compound  system  method  d_Ge-Ga (new bond, final state) [angstrom]  d_H-N (new bond, final state) [angstrom]
clean GaN(000-1)-2×2 with Ga adatoms  reaction GeH4(g) → GeH3* + H* (dissociative adsorption; GeH3 goes to the Ga adatom and H to the N rest atom) at an adatom and the nearest rest atom (bare Ga and bare N), 1.05 nm² cell  r2SCAN+rVV10  2.40  1.02